Q: What does LAK with a full core hole on r2SCAN geometries give for an O atom (neighbours Ga at 2.04 Å (which has 5 O), In at 2.14 Å (5 O), In at 2.26 Å (6 O), In at 2.26 Å (5 O); 2.24 Å from the defect) at an O vacancy (charge +2; the missing O was bonded to 3 In and 1 Ga; nearest metals In at 2.3 Å, In at 2.3 Å, Ga at 2.5 Å, In at 2.9 Å and Ga at 3.6 Å) in amorphous indium-gallium oxide (1:2 In:Ga) (1 eV broadening, energies calibrated against the measured ZnO peak) (remark: such values missed their lab check; a learned potential made the glass; includes a lasting rearrangement of the glass)?
A: The O K-edge XANES onset energy at σ = 0.25 Mb is 531.95 eV, the center of mass of the O K-edge XAS spectrum between 528 and 548 eV is 538.07 eV, the X-ray absorption peak energy E_p (O K edge, 1st of 2 peaks) is 533.3 eV and the energy of the 2nd of 2 peaks in the O K-edge XANES is 544.0 eV.

Q: What does LAK with a full core hole on r2SCAN geometries give for an O atom (neighbours Ga at 1.89 Å (which has 4 O), Zn at 1.97 Å (3 O), Zn at 2.06 Å (4 O), Zn at 2.28 Å (5 O); 2.22 Å from the defect) at an O vacancy (charge +2; the missing O was bonded to 4 Zn; nearest metals Zn at 2.1 Å, Zn at 2.4 Å, Zn at 2.6 Å, Zn at 3.0 Å and Ga at 3.2 Å) in amorphous gallium-zinc oxide (1:5 Ga:Zn) (1 eV broadening, energies calibrated against the measured ZnO peak) (remark: such values missed their lab check; a learned potential made the glass; includes a lasting rearrangement of the glass)?
A: The O K-edge XANES onset energy at σ = 0.25 Mb is 532.13 eV, the center of mass of the O K-edge XAS spectrum between 528 and 548 eV is 538.30 eV, the X-ray absorption peak energy E_p (O K edge, 1st of 5 peaks) is 533.4 eV, the energy of the 2nd of 5 peaks in the O K-edge XANES is 535.0 eV, the O K-edge photoabsorption peak location (no. 3 of 5) is 537.7 eV and the energy of the 4th of 5 peaks in the oxygen K-edge X-ray absorption spectrum is 541.4 eV.

Task: estimate the LAK with a full core hole on r2SCAN geometries result for an O atom (neighbours Zn at 1.92 Å (which has 4 O), Zn at 1.98 Å (5 O), In at 2.07 Å (6 O)) in amorphous indium-zinc oxide (1:2 In:Zn) (defect-free, melt-quenched sample 3, broadened by 1 eV, energy scale aligned to the experimental peak of ZnO) (remark: such values missed their lab check; a learned potential made the glass).
Answer: O K-edge XANES onset energy at σ = 0.25 Mb 531.62 eV, center of mass of the O K-edge XAS spectrum between 528 and 548 eV 538.44 eV, X-ray absorption peak energy E_p (O K edge, 1st of 3 peaks) 533.4 eV, energy of the 2nd of 3 peaks in the O K-edge XANES 538.9 eV and O K-edge photoabsorption peak location (no. 3 of 3) 544.3 eV

Task: estimate the LAK with a full core hole on r2SCAN geometries result for an O atom (neighbours Ga at 1.82 Å (which has 4 O), Ga at 1.87 Å (4 O), Ga at 2.06 Å (5 O)) in amorphous gallium-zinc oxide (5:1 Ga:Zn) (defect-free, melt-quenched sample 3, broadened by 1 eV, energy scale aligned to the experimental peak of ZnO) (remark: such values missed their lab check; a learned potential made the glass).
Answer: O K-edge XANES onset energy at σ = 0.25 Mb 532.72 eV, center of mass of the O K-edge XAS spectrum between 528 and 548 eV 538.73 eV, X-ray absorption peak energy E_p (O K edge, 1st of 2 peaks) 534.6 eV and energy of the 2nd of 2 peaks in the O K-edge XANES 536.8 eV

Task: estimate the LAK with a full core hole on r2SCAN geometries result for an O atom (neighbours Ga at 1.89 Å (which has 4 O), Ga at 1.96 Å (4 O), Ga at 1.98 Å (4 O), Zn at 2.19 Å (4 O); 3.83 Å from the defect) at an O vacancy (charge +2; the missing O was bonded to 3 Ga; nearest metals Ga at 2.4 Å, Ga at 2.8 Å, Ga at 2.9 Å, Ga at 3.2 Å and Ga at 3.3 Å) in amorphous oxide with a metal composition of In:Ga:Zn = 1:4:1 (1 eV broadening, energies calibrated against the measured ZnO peak) (remark: such values missed their lab check; a learned potential made the glass; includes a lasting rearrangement of the glass).
Answer: O K-edge XANES onset energy at σ = 0.25 Mb 533.27 eV, center of mass of the O K-edge XAS spectrum between 528 and 548 eV 538.41 eV, X-ray absorption peak energy E_p (O K edge, 1st of 2 peaks) 534.9 eV and energy of the 2nd of 2 peaks in the O K-edge XANES 538.0 eV

Q: What does r2SCAN with half a core hole give for an O atom (neighbours Zn at 2.00 Å (which has 4 O), In at 2.11 Å (5 O), In at 2.19 Å (6 O), In at 2.41 Å (5 O); 3.24 Å from the defect) at an O vacancy (charge 0; the missing O was bonded to 3 In; nearest metals In at 1.7 Å, In at 1.8 Å, In at 2.1 Å, In at 3.5 Å and In at 3.8 Å) in amorphous indium-zinc oxide (5:1 In:Zn) (1 eV broadening, energies calibrated against the measured ZnO peak) (remark: such values missed their lab check; a learned potential made the glass; it may ionize in a larger cell)?
A: The O K-edge XANES onset energy at σ = 0.25 Mb is 530.98 eV, the center of mass of the O K-edge XAS spectrum between 528 and 548 eV is 538.34 eV, the X-ray absorption peak energy E_p (O K edge, 1st of 4 peaks) is 533.4 eV, the energy of the 2nd of 4 peaks in the O K-edge XANES is 536.9 eV, the O K-edge photoabsorption peak location (no. 3 of 4) is 539.7 eV and the energy of the 4th of 4 peaks in the oxygen K-edge X-ray absorption spectrum is 546.4 eV.

Task: estimate the r2SCAN with half a core hole result for an O atom (neighbours Ga at 1.79 Å (which has 4 O), In at 2.08 Å (6 O), In at 2.19 Å (6 O)) in amorphous InGaZnO4 cooled from the melt at 3 K/ps (defect-free, melt-quenched sample 7, broadened by 1 eV, energy scale aligned to the experimental peak of ZnO) (remark: such values missed their lab check; a learned potential made the glass).
Answer: O K-edge XANES onset energy at σ = 0.25 Mb 531.89 eV, center of mass of the O K-edge XAS spectrum between 528 and 548 eV 539.04 eV, X-ray absorption peak energy E_p (O K edge, 1st of 4 peaks) 533.5 eV, energy of the 2nd of 4 peaks in the O K-edge XANES 535.5 eV, O K-edge photoabsorption peak location (no. 3 of 4) 537.6 eV and energy of the 4th of 4 peaks in the oxygen K-edge X-ray absorption spectrum 539.6 eV

Task: estimate the LAK with a full core hole on r2SCAN geometries result for the mean spectrum of 8 random O atoms in amorphous Ga-Zn oxide (Ga:Zn = 1:2) (defect-free, quenched sample 7, 1 eV broadening, energy scale calibrated to ZnO's measured peak) (remark: such values missed their lab check; a learned potential made the glass).
Answer: O K-edge XANES onset energy at σ = 0.25 Mb 532.28 eV, center of mass of the O K-edge XAS spectrum between 528 and 548 eV 538.63 eV and energy of the absorption maximum in the single-peaked O K-edge spectrum 534.8 eV

Task: estimate the r2SCAN with half a core hole result for an O atom (neighbours In at 2.10 Å (which has 5 O), In at 2.13 Å (6 O), In at 2.17 Å (6 O), In at 2.55 Å (6 O)) in amorphous oxide with a metal composition of In:Ga:Zn = 5:1:3 (defect-free, melt-quenched sample 5, broadened by 1 eV, energy scale aligned to the experimental peak of ZnO) (remark: such values missed their lab check; a learned potential made the glass).
Answer: O K-edge XANES onset energy at σ = 0.25 Mb 531.08 eV, center of mass of the O K-edge XAS spectrum between 528 and 548 eV 538.34 eV, X-ray absorption peak energy E_p (O K edge, 1st of 3 peaks) 533.1 eV, energy of the 2nd of 3 peaks in the O K-edge XANES 539.0 eV and O K-edge photoabsorption peak location (no. 3 of 3) 543.7 eV

Task: estimate the LAK with a full core hole on r2SCAN geometries result for an O atom (neighbours Ga at 1.83 Å (which has 4 O), In at 2.10 Å (6 O), In at 2.21 Å (6 O)) in amorphous In-Ga-Zn oxide (In:Ga:Zn = 2:1:1) (defect-free, quenched sample 5, 1 eV broadening, energy scale calibrated to ZnO's measured peak) (remark: such values missed their lab check; a learned potential made the glass).
Answer: O K-edge XANES onset energy at σ = 0.25 Mb 531.74 eV, center of mass of the O K-edge XAS spectrum between 528 and 548 eV 538.25 eV, X-ray absorption peak energy E_p (O K edge, 1st of 3 peaks) 533.5 eV, energy of the 2nd of 3 peaks in the O K-edge XANES 538.6 eV and O K-edge photoabsorption peak location (no. 3 of 3) 541.6 eV

Task: estimate the LAK with a full core hole on r2SCAN geometries result for an O atom (neighbours Ga at 1.85 Å (which has 4 O), Zn at 2.11 Å (5 O), In at 2.13 Å (6 O), In at 2.24 Å (6 O)) in amorphous oxide with a metal composition of In:Ga:Zn = 2:3:1 (defect-free, melt-quenched sample 3, broadened by 1 eV, energy scale aligned to the experimental peak of ZnO) (remark: such values missed their lab check; a learned potential made the glass).
Answer: O K-edge XANES onset energy at σ = 0.25 Mb 532.45 eV, center of mass of the O K-edge XAS spectrum between 528 and 548 eV 538.66 eV, X-ray absorption peak energy E_p (O K edge, 1st of 2 peaks) 534.6 eV and energy of the 2nd of 2 peaks in the O K-edge XANES 539.1 eV

Q: What does r2SCAN with half a core hole give for an O atom (neighbours Zn at 2.02 Å (which has 4 O), Zn at 2.02 Å (4 O), In at 2.08 Å (5 O), In at 2.10 Å (5 O); 2.67 Å from the defect) at an O vacancy (charge +2; the missing O was bonded to 4 In; nearest metals In at 2.0 Å, In at 2.3 Å, In at 2.4 Å, In at 2.4 Å and Ga at 3.3 Å) in amorphous oxide with a metal composition of In:Ga:Zn = 3:1:2 (1 eV broadening, energies calibrated against the measured ZnO peak) (remark: such values missed their lab check; a learned potential made the glass; includes a lasting rearrangement of the glass)?
A: The O K-edge XANES onset energy at σ = 0.25 Mb is 530.57 eV, the center of mass of the O K-edge XAS spectrum between 528 and 548 eV is 538.57 eV, the X-ray absorption peak energy E_p (O K edge, 1st of 5 peaks) is 533.7 eV, the energy of the 2nd of 5 peaks in the O K-edge XANES is 535.9 eV, the O K-edge photoabsorption peak location (no. 3 of 5) is 538.5 eV and the energy of the 4th of 5 peaks in the oxygen K-edge X-ray absorption spectrum is 541.7 eV.

Q: What does r2SCAN with half a core hole give for an O atom (neighbours Ga at 1.85 Å (which has 4 O), Ga at 1.87 Å (4 O), Zn at 1.89 Å (4 O); 3.71 Å from the defect) at an O vacancy (charge 0; the missing O was bonded to 2 Ga and 1 Zn; nearest metals Zn at 1.5 Å, Ga at 1.8 Å, Ga at 2.1 Å, Zn at 3.1 Å and Zn at 3.3 Å) in amorphous oxide with a metal composition of In:Ga:Zn = 1:1:2 (1 eV broadening, energies calibrated against the measured ZnO peak) (remark: such values missed their lab check; a learned potential made the glass; includes a lasting rearrangement of the glass)?
A: The O K-edge XANES onset energy at σ = 0.25 Mb is 532.74 eV, the center of mass of the O K-edge XAS spectrum between 528 and 548 eV is 539.39 eV, the X-ray absorption peak energy E_p (O K edge, 1st of 3 peaks) is 537.6 eV, the energy of the 2nd of 3 peaks in the O K-edge XANES is 543.2 eV and the O K-edge photoabsorption peak location (no. 3 of 3) is 544.9 eV.

Task: estimate the r2SCAN with a full core hole result for an O atom (neighbours Ga at 1.88 Å (which has 4 O), Ga at 1.90 Å (4 O), Ga at 1.94 Å (4 O); 2.56 Å from the defect) at an O vacancy (charge 0; the missing O was bonded to 3 Ga; nearest metals Ga at 1.4 Å, Ga at 1.8 Å, Ga at 2.2 Å, Ga at 2.8 Å and Ga at 3.0 Å) in Ga2O3 in the amorphous state (1 eV broadening, energies calibrated against the measured ZnO peak) (remark: such values missed their lab check; a learned potential made the glass).
Answer: O K-edge XANES onset energy at σ = 0.25 Mb 532.83 eV, center of mass of the O K-edge XAS spectrum between 528 and 548 eV 538.80 eV, X-ray absorption peak energy E_p (O K edge, 1st of 4 peaks) 534.5 eV, energy of the 2nd of 4 peaks in the O K-edge XANES 537.8 eV, O K-edge photoabsorption peak location (no. 3 of 4) 539.1 eV and energy of the 4th of 4 peaks in the oxygen K-edge X-ray absorption spectrum 542.5 eV

Q: What does LAK with a full core hole on r2SCAN geometries give for an O atom (neighbours Ga at 1.90 Å (which has 4 O), Ga at 1.90 Å (4 O), Ga at 1.95 Å (4 O); 2.37 Å from the defect) at an O vacancy (charge +2; the missing O was bonded to 2 Ga and 2 Zn; nearest metals Ga at 2.2 Å, Zn at 2.4 Å, Ga at 2.4 Å, Zn at 2.7 Å and Zn at 2.8 Å) in amorphous gallium-zinc oxide (2:1 Ga:Zn) (1 eV broadening, energies calibrated against the measured ZnO peak) (remark: such values missed their lab check; a learned potential made the glass)?
A: The O K-edge XANES onset energy at σ = 0.25 Mb is 532.24 eV, the center of mass of the O K-edge XAS spectrum between 528 and 548 eV is 538.71 eV, the X-ray absorption peak energy E_p (O K edge, 1st of 4 peaks) is 533.5 eV, the energy of the 2nd of 4 peaks in the O K-edge XANES is 536.8 eV, the O K-edge photoabsorption peak location (no. 3 of 4) is 538.7 eV and the energy of the 4th of 4 peaks in the oxygen K-edge X-ray absorption spectrum is 540.7 eV.

Q: What does LAK with a full core hole on r2SCAN geometries give for an O atom (neighbours Ga at 1.90 Å (which has 4 O), Ga at 1.93 Å (4 O), Ga at 1.98 Å (4 O); 3.88 Å from the defect) at an O vacancy (charge +2; the missing O was bonded to 3 Ga; nearest metals Ga at 2.0 Å, Ga at 2.1 Å, Ga at 2.5 Å, In at 3.0 Å and Ga at 3.3 Å) in amorphous indium-gallium oxide (1:5 In:Ga) (1 eV broadening, energies calibrated against the measured ZnO peak) (remark: such values missed their lab check; a learned potential made the glass)?
A: The O K-edge XANES onset energy at σ = 0.25 Mb is 532.90 eV, the center of mass of the O K-edge XAS spectrum between 528 and 548 eV is 538.54 eV, the X-ray absorption peak energy E_p (O K edge, 1st of 2 peaks) is 534.4 eV and the energy of the 2nd of 2 peaks in the O K-edge XANES is 538.8 eV.

Q: What does r2SCAN with a full core hole give for an O atom (neighbours Ga at 1.79 Å (which has 4 O), In at 2.10 Å (6 O), In at 2.13 Å (6 O)) in amorphous indium-gallium oxide (2:1 In:Ga) (defect-free, melt-quenched sample 3, broadened by 1 eV, energy scale aligned to the experimental peak of ZnO) (remark: such values missed their lab check; a learned potential made the glass)?
A: The O K-edge XANES onset energy at σ = 0.25 Mb is 532.06 eV, the center of mass of the O K-edge XAS spectrum between 528 and 548 eV is 538.58 eV, the X-ray absorption peak energy E_p (O K edge, 1st of 3 peaks) is 534.1 eV, the energy of the 2nd of 3 peaks in the O K-edge XANES is 537.6 eV and the O K-edge photoabsorption peak location (no. 3 of 3) is 543.8 eV.

Task: estimate the r2SCAN with a full core hole result for an O atom (neighbours Ga at 1.93 Å (which has 4 O), Zn at 1.97 Å (4 O), Ga at 2.00 Å (4 O), In at 2.21 Å (5 O); 2.47 Å from the defect) at an O vacancy (charge +2; the missing O was bonded to 2 In, 1 Ga and 1 Zn; nearest metals Ga at 2.0 Å, In at 2.1 Å, Zn at 2.2 Å, In at 2.2 Å and In at 3.4 Å) in amorphous oxide with a metal composition of In:Ga:Zn = 3:2:1 (1 eV broadening, energies calibrated against the measured ZnO peak) (remark: such values missed their lab check; a learned potential made the glass).
Answer: O K-edge XANES onset energy at σ = 0.25 Mb 532.98 eV, center of mass of the O K-edge XAS spectrum between 528 and 548 eV 538.42 eV and energy of the absorption maximum in the single-peaked O K-edge spectrum 535.7 eV

Task: estimate the r2SCAN with half a core hole result for an O atom (neighbours Zn at 1.88 Å (which has 3 O), In at 2.07 Å (5 O), In at 2.15 Å (5 O), Zn at 2.22 Å (5 O)) in amorphous oxide with a metal composition of In:Ga:Zn = 2:1:3 (defect-free, melt-quenched sample 3, broadened by 1 eV, energy scale aligned to the experimental peak of ZnO) (remark: such values missed their lab check; a learned potential made the glass).
Answer: O K-edge XANES onset energy at σ = 0.25 Mb 531.67 eV, center of mass of the O K-edge XAS spectrum between 528 and 548 eV 538.77 eV, X-ray absorption peak energy E_p (O K edge, 1st of 2 peaks) 534.4 eV and energy of the 2nd of 2 peaks in the O K-edge XANES 542.6 eV

Q: What does r2SCAN with half a core hole give for an O atom (neighbours Zn at 2.03 Å (which has 4 O), In at 2.15 Å (5 O), In at 2.21 Å (5 O), In at 2.28 Å (6 O); 2.7 Å from the defect) at an O vacancy (charge 0; the missing O was bonded to 1 In and 3 Zn; nearest metals Zn at 1.7 Å, Zn at 1.8 Å, Zn at 2.1 Å, In at 2.2 Å and Zn at 2.9 Å) in amorphous In-Zn oxide (In:Zn = 1:5) (1 eV broadening, energy scale calibrated to ZnO's measured peak) (remark: such values missed their lab check; a learned potential made the glass; it may ionize in a larger cell)?
A: The O K-edge XANES onset energy at σ = 0.25 Mb is 530.89 eV, the center of mass of the O K-edge XAS spectrum between 528 and 548 eV is 538.09 eV, the X-ray absorption peak energy E_p (O K edge, 1st of 3 peaks) is 532.5 eV, the energy of the 2nd of 3 peaks in the O K-edge XANES is 537.7 eV and the O K-edge photoabsorption peak location (no. 3 of 3) is 541.9 eV.

Task: estimate the r2SCAN with a full core hole result for an O atom (neighbours In at 2.04 Å (which has 4 O), In at 2.10 Å (5 O), In at 2.34 Å (5 O), In at 2.47 Å (6 O); 2.39 Å from the defect) at an O vacancy (charge +2; the missing O was bonded to 3 In and 1 Zn; nearest metals In at 2.3 Å, In at 2.3 Å, In at 2.6 Å, Zn at 2.7 Å and In at 3.3 Å) in amorphous indium-zinc oxide (2:1 In:Zn) (1 eV broadening, energies calibrated against the measured ZnO peak) (remark: such values missed their lab check; a learned potential made the glass; includes a lasting rearrangement of the glass).
Answer: O K-edge XANES onset energy at σ = 0.25 Mb 531.46 eV, center of mass of the O K-edge XAS spectrum between 528 and 548 eV 538.23 eV, X-ray absorption peak energy E_p (O K edge, 1st of 3 peaks) 533.4 eV, energy of the 2nd of 3 peaks in the O K-edge XANES 536.8 eV and O K-edge photoabsorption peak location (no. 3 of 3) 547.2 eV

Q: What does r2SCAN with a full core hole give for an O atom (neighbours Ga at 1.84 Å (which has 4 O), Ga at 1.86 Å (4 O), In at 2.12 Å (6 O)) in amorphous oxide with a metal composition of In:Ga:Zn = 4:2:3 (defect-free, melt-quenched sample 5, broadened by 1 eV, energy scale aligned to the experimental peak of ZnO) (remark: such values missed their lab check; a learned potential made the glass)?
A: The O K-edge XANES onset energy at σ = 0.25 Mb is 532.54 eV, the center of mass of the O K-edge XAS spectrum between 528 and 548 eV is 538.73 eV, the X-ray absorption peak energy E_p (O K edge, 1st of 2 peaks) is 534.1 eV and the energy of the 2nd of 2 peaks in the O K-edge XANES is 538.1 eV.

Task: estimate the r2SCAN with a full core hole result for an O atom (of a hydroxyl; neighbours Zn at 2.12 Å (which has 5 O), In at 2.18 Å (5 O), In at 2.34 Å (6 O); H at 0.987 Å; 0.99 Å from the defect) at interstitial H (charge +1; as a hydroxyl; nearest metals In at 2.5 Å, Zn at 2.5 Å, In at 2.6 Å, In at 2.8 Å and In at 3.0 Å) in amorphous oxide with a metal composition of In:Ga:Zn = 4:1:1 (1 eV broadening, energies calibrated against the measured ZnO peak) (remark: such values missed their lab check; a learned potential made the glass).
Answer: O K-edge XANES onset energy at σ = 0.25 Mb 533.26 eV, center of mass of the O K-edge XAS spectrum between 528 and 548 eV 539.01 eV and energy of the absorption maximum in the single-peaked O K-edge spectrum 537.8 eV

Task: estimate the r2SCAN with a full core hole result for an O atom (neighbours Ga at 1.83 Å (which has 4 O), Zn at 1.94 Å (4 O), Zn at 2.02 Å (4 O); 3.4 Å from the defect) at an O vacancy (charge 0; the missing O was bonded to 1 Ga and 3 Zn; nearest metals Ga at 1.6 Å, Zn at 1.8 Å, Zn at 2.5 Å, Zn at 2.7 Å and Ga at 3.6 Å) in amorphous Ga-Zn oxide (Ga:Zn = 1:1) (1 eV broadening, energy scale calibrated to ZnO's measured peak) (remark: such values missed their lab check; a learned potential made the glass).
Answer: O K-edge XANES onset energy at σ = 0.25 Mb 531.78 eV, center of mass of the O K-edge XAS spectrum between 528 and 548 eV 538.87 eV, X-ray absorption peak energy E_p (O K edge, 1st of 3 peaks) 534.5 eV, energy of the 2nd of 3 peaks in the O K-edge XANES 538.0 eV and O K-edge photoabsorption peak location (no. 3 of 3) 543.6 eV

Q: What does r2SCAN with half a core hole give for a hydroxyl's O at interstitial H (charge +1) in amorphous oxide with a metal composition of In:Ga:Zn = 1:1:4 (remark: such values missed their lab check; a learned potential made the glass; most sites include a lasting rearrangement of the glass)?
A: The O K-edge onset (σ = 0.25 Mb, 1 eV broadening, calibrated to expt. ZnO peak, avg. of 23 sites) is 533.64 eV, the min E_onset of the O K edge (23 sites, σ_abs = 0.25 Mb, broadening 1 eV, aligned to exp. ZnO peak) is 532.22 eV, the max E_onset of the O K edge (23 sites, σ_abs = 0.25 Mb, broadening 1 eV, aligned to exp. ZnO peak) is 534.30 eV, the 1σ width of the distribution of O K-edge absorption onset energies over 23 sites is 0.51 eV, the average O K-edge NEXAFS onset energy (4 sites each bonded to 1 Ga and 2 Zn, 0.25 Mb cross-section criterion, 1 eV broadening, aligned using the experimental ZnO peak) is 534.03 eV and the average O K-edge NEXAFS onset energy (6 sites each bonded to 1 In and 2 Zn, 0.25 Mb cross-section criterion, 1 eV broadening, aligned using the experimental ZnO peak) is 533.46 eV.

Q: What does LAK with a full core hole on r2SCAN geometries give for an O atom (neighbours In at 2.16 Å (which has 5 O), In at 2.16 Å (5 O), In at 2.26 Å (5 O), In at 2.27 Å (6 O); 2.71 Å from the defect) at an O vacancy (charge +2; the missing O was bonded to 3 In; nearest metals In at 2.1 Å, In at 2.3 Å, In at 2.4 Å, In at 3.0 Å and In at 3.2 Å) in amorphous oxide with a metal composition of In:Ga:Zn = 5:1:6 (1 eV broadening, energies calibrated against the measured ZnO peak) (remark: such values missed their lab check; a learned potential made the glass)?
A: The O K-edge XANES onset energy at σ = 0.25 Mb is 531.21 eV, the center of mass of the O K-edge XAS spectrum between 528 and 548 eV is 537.95 eV, the X-ray absorption peak energy E_p (O K edge, 1st of 2 peaks) is 534.5 eV and the energy of the 2nd of 2 peaks in the O K-edge XANES is 537.3 eV.